SnGe$_2$Si$_{21}$ in Cmm2 by PBE => V/N 22.4 Å3/atom
palladium platinum bromide (PdPtBr$_4$), 2D form by HSE06 => computed energy band gap 2.53 eV
Si$_3$GeC$_4$, 2D form by PBE => average two-dimensional elastic modulus E$_{2D}$ 155.7 N/m
HfSnTeSSe$_2$ in P1 by PBE => energy relative to the composition-weighted average of HfSnS$_2$Se$_2$ and HfSnTe$_2$Se$_2$ in their C2 forms 0.511 meV/atom
osmium platinum oxide (OsPtO$_4$) in Cmmm by MACE-MPA-0 (machine-learned potential) => compression modulus 194 GPa
AlAs (aluminum arsenide), slab model of the (10$\bar{1}$0) surface, about 14 Å thick, with P for the outermost As by HSE06 => valence band maximum below the vacuum level 5.96 eV
InGaSc3AlN6 in Cm by PBEsol => calculated density 4.512 g/cc, average nearest-neighbour interatomic distance 1.998 angstrom, lattice parameter a 12.02 angstrom, lattice parameter b 3.389 angstrom, lattice parameter c 7.968 angstrom, conventional unit-cell parameter β 102.7 degrees
tantalum tungsten nitride (TaWN$_2$) in Imm2, (100) facet, 7.3 Å film by PBE => average nearest-neighbour interatomic distance 2.132 angstrom, separation of the film's two opposite outermost atomic planes 5.678 angstrom, minimum atomic pair distance r$_{min}$ 2.043 angstrom
tungsten molybdenum oxide (WMoO$_6$) in Amm2, 2D form, 1 layer by r²SCAN (remark: doubtful) => valence band maximum below the vacuum level 8.91 eV
SnO (tin monoxide) in Pnma, 2D form, 4 layers by LDA => valence band maximum below the vacuum level 5.15 eV [expt.: SnO (P4/nmm): ionisation energy 4.65 eV (film, p-type, measured in air, photoelectron spectroscopy in air)]
barium strontium sulfide (BaSr$_3$S$_4$) in Pm$\bar{3}$m by HSE06 => computed energy band gap 3.31 eV
Ga$_5$N$_2$PAs$_2$ in Cm, silicon-for-gallium substitution (site 1 of 5), 20% Si by PBEsol => computed electronic gap between occupied and empty levels 0.000 eV